clean Ru(0001) surface versus an a-SiO2 surface with 4.1 OH groups per nm², initial uptake of bis(acetylacetonato)dicarbonylruthenium after the inhibitor (dimethylamino)trimethylsilane (100 Pa; a full layer wherever it stays), 10 Pa precursor partial pressure
functional: transition-state theory on optB88-vdW//r2SCAN+rVV10 (no better than guessing on published processes)
remark: r2SCAN+rVV10 missed its lab check on sticking probabilities; first steps on ideal surfaces, not a film's selectivity; one patch of a glass that a learned potential made; the limits are for a further step that takes 1 s or no time; the slab has a lower form; this approach missed its lab check on selectivity; uptake on Ru(0001) is rough; uptake on SiO2 is rough
log10 uptake-rate ratio, Ru(0001) over SiO2, at 250 °C (lower bound): 21.9
upper end of the range of log10(rate on Ru(0001) / rate on SiO2) for uptake at 250 °C: 23.6